rock-salt ZrN in Fm-3m / GGA-PBEsol / average DOS within approximately ±0.2 eV of the Fermi level: 0.332 states/eV per atom / ⟨vF⟩: 10.24 10⁵ m/s
CdZnTe2 in R3m, -3.6% biaxial strain in the (0001) plane / WC / CBM effective mass: 0.05 m_0